Calculated properties

| Crystal | Space group | Case | Functional | Minimum Ar-Al distance [Å] | Minimum Ar-Ti distance [Å] | Minimum Ar-N distance [Å] | d(Ar–V_N) with the vacancy at the nearest ideal N site [Å] |
|---|---|---|---|---|---|---|---|
| tetragonal TiAlN2 | I41/amd, No. 141 | V_N–Ar complex, Ar adjacent to 3 Al, 3 Ti, 10 N | DFT-r2SCAN | 2.32 | 2.33 | 2.76 | 0.04 |